Zr₃IrRhNiAl₃ in P3, Al(Zr)⁰, 27-atom supercell, referenced to the pure elements
functional: HSE06
remark: doubtful: it includes the strain energy of another functional's geometry
formation energy: 1.09 eV

AgCrTiS4 in P2/m, neutral Cr-on-Ti antisite, 28-atom cell, from the pure elements
functional: r2SCAN
formation energy: 2.18 eV

Sr3Pd4Sb4 in Immm, neutral Sb vacancy (5-fold site), 33-atom cell, from the pure elements
functional: PET-MAD-S 1.6 (machine-learned potential)
formation energy: 2.81 eV

Cd₇STe₆ in R3m, V(Te)⁰ (site 6 of 6), 42-atom supercell, referenced to the pure elements
functional: r2SCAN
formation energy: 2.74 eV